DFT results

crystal  theory  O-P bond length in the transition state (breaking bond) [Å]  magnitude of the imaginary vibrational wavenumber at the saddle point, slab kept rigid [cm-1]  q_ads(TS), net Bader charge [e]  ΔZPE‡ (forward) [eV]
the reaction PF2O* → PF2* + O* on Rh(211)  rev-vdW-DF2  2.55  87  -0.63  -0.04
the reaction POF3* → PF3* + O* on Ru(0001)  rev-vdW-DF2  1.96  101  -0.83  -0.01
PF2O* → PF2* + O* on Ir(111)  rev-vdW-DF2  2.06  354  -0.45  -0.06